GGA-PBE gives a sheet of VSnSe3S a work function of 5.38 eV.
RPBE gives a film, in (001) orientation, of TaB (about 8 Å thick, with niobium in place of the outermost tantalum) a work function of 3.31 eV.